Computed values

At the r2SCAN+rVV10 on rescaled rev-vdW-DF2 geometries level, F in place of one N atom in the top plane of the N-terminated ε-TaN(10-11) surface (remark: the same calculation in rev-vdW-DF2 missed its lab check on pure metals; metastable, as the impurity lies lower away from the site) shows a substitution energy (F taken from gaseous HF minus ½ H2, N returned to gaseous NH3 minus 3/2 H2) of 0.53 eV and a segregation energy (from the like site 4.8 Å deep, negative if this site is favored) of -3.02 eV.
According to RPBE on r2SCAN geometries, amorphous Ni50Zr50 with one Zr atom replaced by Ir (unweighted average over sites) (remark: not checked against measurements; a learned potential made the glass; only 2 sites gave a value) has a substitution energy (against bulk Ir and bulk Zr) of -0.72 eV.
According to rev-vdW-DF2, W in place of one Ni atom 0.3 Å below the Ni/Si-terminated NiSi(111) surface (axes b < a < c, W relaxes off the site) (remark: this method missed its lab check on pure metals) has a substitution energy (W taken from solid W, Ni returned to ferromagnetic solid Ni) of 1.94 eV and a segregation energy (from the like site 4.0 Å deep, negative if this site is favored) of 0.03 eV.
At the RPBE on rescaled rev-vdW-DF2 geometries level, Sn in place of one Si atom 3.0 Å below the Si-terminated NiSi2(111) surface (remark: the same calculation in rev-vdW-DF2 missed its lab check on pure metals) shows a substitution energy (Sn taken from solid α-Sn, Si returned to solid Si) of 1.23 eV and a segregation energy (from the like site 4.6 Å deep, negative if this site is favored) of -0.04 eV.
According to RPBE on rescaled rev-vdW-DF2 geometries, Ge in place of one Si atom 4.1 Å below the Si-terminated NbSi2(10-12) surface (remark: the same calculation in rev-vdW-DF2 missed its lab check on pure metals) has a substitution energy (Ge taken from solid Ge, Si returned to solid Si) of 0.46 eV.
At the BEEF-vdW on rescaled rev-vdW-DF2 geometries level, the Si-terminated tetragonal WSi2(112) surface with one Si atom at 2.5 Å depth replaced by Mo (remark: the same calculation in rev-vdW-DF2 missed its lab check on pure metals) shows a substitution energy (Mo taken from solid Mo, Si returned to solid Si) of 1.79 eV and a segregation energy (from the like site 4.4 Å deep, negative if this site is favored) of -0.27 eV.
According to RPBE on rescaled rev-vdW-DF2 geometries, B in place of one Ru atom in the top plane of the stepped Ru(10-15) surface (remark: the same calculation in rev-vdW-DF2 missed its lab check on pure metals) has a substitution energy (B taken from gaseous BH3 minus 3/2 H2, Ru returned to solid Ru) of -0.99 eV and a segregation energy (from the like site 3.9 Å deep, negative if this site is favored) of -2.05 eV.
At the BEEF-vdW on rescaled rev-vdW-DF2 geometries level, one indium atom incorporated on the aluminum sublattice of Al3Sc at 2.5 Å below the Al/Sc-terminated (111) face (remark: the same calculation in rev-vdW-DF2 missed its lab check on pure metals) shows a substitution energy (In taken from gaseous InH3 minus 3/2 H2, Al returned to solid Al) of -1.48 eV and a segregation energy (from the like site 4.9 Å deep, negative if this site is favored) of -0.05 eV.